Calculations on CaAg2 (space group No. 227) with DFT (r2SCAN) yield an ωp of 5.24 eV, a √⟨v_F²⟩ of 6.59 ×10⁵ m/s and a ρ0 × λ of 12.9 ×10⁻¹⁶ Ω m².
With DFT (r2SCAN), we obtain for CeFeSi-type GdTiGe an ωp of 2.27 eV, a √⟨v_F²⟩ of 3.66 ×10⁵ m/s, a ρ0 × λ of 36.3 ×10⁻¹⁶ Ω m², a smallest principal plasma frequency of 0.22 eV, a plasma frequency along the direction where it is highest of 2.78 eV and a resistivity scaling figure of merit ρλ for the best axis of 24.3 ×10⁻¹⁶ Ω m².
With DFT (r2SCAN), we obtain for MgZr2In (space group No. 139) an ωp of 3.18 eV, a √⟨v_F²⟩ of 3.43 ×10⁵ m/s, a ρ0 × λ of 18.1 ×10⁻¹⁶ Ω m², a smallest principal plasma frequency of 2.59 eV, a plasma frequency along the direction where it is highest of 3.43 eV and a resistivity scaling figure of merit ρλ for the best axis of 15.5 ×10⁻¹⁶ Ω m².
Calculations on ScMg3Ag4 (space group No. 123) with DFT (r2SCAN) yield an ωp of 5.79 eV, a √⟨v_F²⟩ of 7.44 ×10⁵ m/s, a ρ0 × λ of 11.3 ×10⁻¹⁶ Ω m², a smallest principal plasma frequency of 5.71 eV, a plasma frequency along the direction where it is highest of 5.94 eV and a resistivity scaling figure of merit ρλ for the best axis of 10.3 ×10⁻¹⁶ Ω m².
Calculations on NbV2Rh (space group No. 131) with DFT (r2SCAN) yield an ωp of 3.61 eV, a √⟨v_F²⟩ of 3.55 ×10⁵ m/s, a ρ0 × λ of 14.3 ×10⁻¹⁶ Ω m², a smallest principal plasma frequency of 3.54 eV, a plasma frequency along the direction where it is highest of 3.73 eV and a resistivity scaling figure of merit ρλ for the best axis of 13.5 ×10⁻¹⁶ Ω m².
With r²SCAN+rVV10, we obtain for Y8AsP3Te3 (space group No. 166) an ωp of 2.65 eV, a √⟨v_F²⟩ of 3.90 ×10⁵ m/s, a ρ0 × λ of 30.9 ×10⁻¹⁶ Ω m², a smallest principal plasma frequency of 1.75 eV, a plasma frequency along the direction where it is highest of 3.01 eV and a resistivity scaling figure of merit ρλ for the best axis of 24.5 ×10⁻¹⁶ Ω m².
Calculations on La3Pd7Ga4 (space group No. 12) with DFT (r2SCAN) yield an ωp of 3.26 eV, a √⟨v_F²⟩ of 4.15 ×10⁵ m/s, a ρ0 × λ of 20.6 ×10⁻¹⁶ Ω m², a smallest principal plasma frequency of 2.45 eV, a plasma frequency along the direction where it is highest of 4.03 eV and a resistivity scaling figure of merit ρλ for the best axis of 14.3 ×10⁻¹⁶ Ω m².
Calculations on BaAl11 (space group No. 141) with DFT (r2SCAN) yield an ωp of 5.51 eV, a √⟨v_F²⟩ of 7.40 ×10⁵ m/s, a ρ0 × λ of 13.0 ×10⁻¹⁶ Ω m², a smallest principal plasma frequency of 5.27 eV, a plasma frequency along the direction where it is highest of 5.95 eV and a resistivity scaling figure of merit ρλ for the best axis of 11.2 ×10⁻¹⁶ Ω m².
With DFT (r2SCAN), we obtain for Y3AlSi2 (space group No. 62) an ωp of 1.91 eV, a √⟨v_F²⟩ of 2.75 ×10⁵ m/s, a ρ0 × λ of 39.2 ×10⁻¹⁶ Ω m², a smallest principal plasma frequency of 1.36 eV, a plasma frequency along the direction where it is highest of 2.53 eV and a resistivity scaling figure of merit ρλ for the best axis of 22.5 ×10⁻¹⁶ Ω m².
With DFT (r2SCAN), we obtain for Mg4Pt3Au (space group P4/mmm) an ωp of 6.47 eV, a √⟨v_F²⟩ of 10.7 ×10⁵ m/s, a ρ0 × λ of 13.4 ×10⁻¹⁶ Ω m², a smallest principal plasma frequency of 5.92 eV, a plasma frequency along the direction where it is highest of 7.44 eV and a resistivity scaling figure of merit ρλ for the best axis of 10.9 ×10⁻¹⁶ Ω m².
Calculations on Sr2ScAu4Ga3 (space group No. 115) with DFT (r2SCAN) yield an ωp of 3.69 eV, a √⟨v_F²⟩ of 5.10 ×10⁵ m/s, a ρ0 × λ of 19.1 ×10⁻¹⁶ Ω m², a smallest principal plasma frequency of 2.54 eV, a plasma frequency along the direction where it is highest of 4.15 eV and a resistivity scaling figure of merit ρλ for the best axis of 15.1 ×10⁻¹⁶ Ω m².
With r²SCAN+U, we obtain for BaTb2Mn2O7 (space group C2/m) an ωp of 2.09 eV, a √⟨v_F²⟩ of 4.94 ×10⁵ m/s, a ρ0 × λ of 58.8 ×10⁻¹⁶ Ω m², a smallest principal plasma frequency of 0.14 eV, a plasma frequency along the direction where it is highest of 2.67 eV and a resistivity scaling figure of merit ρλ for the best axis of 38.1 ×10⁻¹⁶ Ω m².
Calculations on PrPtSn (space group No. 62) with DFT (r2SCAN) yield an ωp of 3.27 eV, a √⟨v_F²⟩ of 4.24 ×10⁵ m/s, a ρ0 × λ of 20.9 ×10⁻¹⁶ Ω m², a smallest principal plasma frequency of 2.61 eV, a plasma frequency along the direction where it is highest of 4.24 eV and a resistivity scaling figure of merit ρλ for the best axis of 12.0 ×10⁻¹⁶ Ω m².
With DFT (r2SCAN), we obtain for NbVMo4 (space group No. 123) an ωp of 6.43 eV, a √⟨v_F²⟩ of 7.25 ×10⁵ m/s, a ρ0 × λ of 9.84 ×10⁻¹⁶ Ω m², a smallest principal plasma frequency of 5.56 eV, a plasma frequency along the direction where it is highest of 6.82 eV and a resistivity scaling figure of merit ρλ for the best axis of 8.89 ×10⁻¹⁶ Ω m².
Calculations on Pd3Au4Zn2 (space group No. 12) with DFT (r2SCAN) yield an ωp of 5.72 eV, a √⟨v_F²⟩ of 8.28 ×10⁵ m/s, a ρ0 × λ of 12.9 ×10⁻¹⁶ Ω m², a smallest principal plasma frequency of 4.85 eV, a plasma frequency along the direction where it is highest of 6.61 eV and a resistivity scaling figure of merit ρλ for the best axis of 9.44 ×10⁻¹⁶ Ω m².
With DFT (r2SCAN), we obtain for V2Fe3Al (space group No. 65) an ωp of 2.82 eV, a √⟨v_F²⟩ of 2.40 ×10⁵ m/s, a ρ0 × λ of 16.3 ×10⁻¹⁶ Ω m², a smallest principal plasma frequency of 2.41 eV, a plasma frequency along the direction where it is highest of 3.29 eV and a resistivity scaling figure of merit ρλ for the best axis of 13.4 ×10⁻¹⁶ Ω m².
Calculations on La2C2O (space group No. 15) with DFT (r2SCAN) yield an ωp of 1.93 eV, a √⟨v_F²⟩ of 2.97 ×10⁵ m/s, a ρ0 × λ of 44.4 ×10⁻¹⁶ Ω m², a smallest principal plasma frequency of 0.61 eV, a plasma frequency along the direction where it is highest of 2.81 eV and a resistivity scaling figure of merit ρλ for the best axis of 22.3 ×10⁻¹⁶ Ω m².
Calculations on La2Ag5Zn3 (space group No. 72) with DFT (r2SCAN) yield an ωp of 3.09 eV, a √⟨v_F²⟩ of 3.85 ×10⁵ m/s, a ρ0 × λ of 21.4 ×10⁻¹⁶ Ω m², a smallest principal plasma frequency of 2.81 eV, a plasma frequency along the direction where it is highest of 3.33 eV and a resistivity scaling figure of merit ρλ for the best axis of 19.6 ×10⁻¹⁶ Ω m².
With DFT (r2SCAN), we obtain for TiV4Mo (space group No. 216) an ωp of 3.08 eV, a √⟨v_F²⟩ of 1.51 ×10⁵ m/s and a ρ0 × λ of 9.94 ×10⁻¹⁶ Ω m².
Calculations on Al5S8 (space group No. 216) with DFT (r2SCAN) yield an ωp of 1.49 eV, a √⟨v_F²⟩ of 2.11 ×10⁵ m/s, a ρ0 × λ of 51.3 ×10⁻¹⁶ Ω m² and a current spin polarisation P of -97 %.
With DFT (r2SCAN), we obtain for AgRh2S4 (space group Fd-3m) an ωp of 1.86 eV, a √⟨v_F²⟩ of 1.64 ×10⁵ m/s and a ρ0 × λ of 25.3 ×10⁻¹⁶ Ω m².
Calculations on BaPtSi4 (space group No. 12) with DFT (r2SCAN) yield an ωp of 2.56 eV, a √⟨v_F²⟩ of 5.44 ×10⁵ m/s, a ρ0 × λ of 43.7 ×10⁻¹⁶ Ω m², a smallest principal plasma frequency of 1.84 eV, a plasma frequency along the direction where it is highest of 2.89 eV and a resistivity scaling figure of merit ρλ for the best axis of 35.1 ×10⁻¹⁶ Ω m².
Calculations on K2MnU2Se6 (space group No. 12) with r²SCAN+rVV10 yield an ωp of 0.54 eV, a √⟨v_F²⟩ of 1.21 ×10⁵ m/s, a ρ0 × λ of 222 ×10⁻¹⁶ Ω m², a smallest principal plasma frequency of 0.04 eV, a plasma frequency along the direction where it is highest of 0.86 eV and a resistivity scaling figure of merit ρλ for the best axis of 88.7 ×10⁻¹⁶ Ω m².
With DFT (r2SCAN), we obtain for Sc3Ga3Al2 (space group No. 63) an ωp of 2.79 eV, a √⟨v_F²⟩ of 2.94 ×10⁵ m/s, a ρ0 × λ of 20.1 ×10⁻¹⁶ Ω m², a smallest principal plasma frequency of 2.52 eV, a plasma frequency along the direction where it is highest of 3.21 eV and a resistivity scaling figure of merit ρλ for the best axis of 15.8 ×10⁻¹⁶ Ω m².
With DFT (r2SCAN), we obtain for Ag2AuBi (space group Cmcm) an ωp of 5.51 eV, a √⟨v_F²⟩ of 9.40 ×10⁵ m/s, a ρ0 × λ of 16.1 ×10⁻¹⁶ Ω m², a smallest principal plasma frequency of 5.46 eV, a plasma frequency along the direction where it is highest of 5.55 eV and a resistivity scaling figure of merit ρλ for the best axis of 15.1 ×10⁻¹⁶ Ω m².
With DFT (r2SCAN), we obtain for Ni5Al6 (space group No. 71) an ωp of 5.01 eV, a √⟨v_F²⟩ of 5.42 ×10⁵ m/s, a ρ0 × λ of 11.4 ×10⁻¹⁶ Ω m², a smallest principal plasma frequency of 4.36 eV, a plasma frequency along the direction where it is highest of 5.55 eV and a resistivity scaling figure of merit ρλ for the best axis of 9.58 ×10⁻¹⁶ Ω m².
With r²SCAN+rVV10, we obtain for Ba2AgSb (space group No. 38) an ωp of 0.74 eV, a √⟨v_F²⟩ of 3.54 ×10⁵ m/s, a ρ0 × λ of 338 ×10⁻¹⁶ Ω m², a smallest principal plasma frequency of 0.52 eV, a plasma frequency along the direction where it is highest of 1.04 eV and a resistivity scaling figure of merit ρλ for the best axis of 187 ×10⁻¹⁶ Ω m².
With DFT (r2SCAN), we obtain for Zr5Si3 (space group No. 140) an ωp of 2.62 eV, a √⟨v_F²⟩ of 3.13 ×10⁵ m/s, a ρ0 × λ of 24.1 ×10⁻¹⁶ Ω m², a smallest principal plasma frequency of 1.94 eV, a plasma frequency along the direction where it is highest of 3.61 eV and a resistivity scaling figure of merit ρλ for the best axis of 13.9 ×10⁻¹⁶ Ω m².
With DFT (r2SCAN), we obtain for Nb4ZnC2 (space group No. 63) an ωp of 3.06 eV, a √⟨v_F²⟩ of 3.47 ×10⁵ m/s, a ρ0 × λ of 20.0 ×10⁻¹⁶ Ω m², a smallest principal plasma frequency of 1.70 eV, a plasma frequency along the direction where it is highest of 4.13 eV and a resistivity scaling figure of merit ρλ for the best axis of 11.2 ×10⁻¹⁶ Ω m².
Calculations on Mg3Pd4Ga4 (space group No. 71) with DFT (r2SCAN) yield an ωp of 5.19 eV, a √⟨v_F²⟩ of 7.60 ×10⁵ m/s, a ρ0 × λ of 14.9 ×10⁻¹⁶ Ω m², a smallest principal plasma frequency of 4.78 eV, a plasma frequency along the direction where it is highest of 5.67 eV and a resistivity scaling figure of merit ρλ for the best axis of 13.8 ×10⁻¹⁶ Ω m².
Calculations on Mg3Pd4 (space group R-3) with DFT (r2SCAN) yield an ωp of 4.66 eV, a √⟨v_F²⟩ of 5.71 ×10⁵ m/s, a ρ0 × λ of 14.1 ×10⁻¹⁶ Ω m², a smallest principal plasma frequency of 4.11 eV, a plasma frequency along the direction where it is highest of 4.91 eV and a resistivity scaling figure of merit ρλ for the best axis of 13.0 ×10⁻¹⁶ Ω m².
Calculations on MgZrPtCu (space group F-43m) with DFT (r2SCAN) yield an ωp of 4.81 eV, a √⟨v_F²⟩ of 4.91 ×10⁵ m/s and a ρ0 × λ of 10.7 ×10⁻¹⁶ Ω m².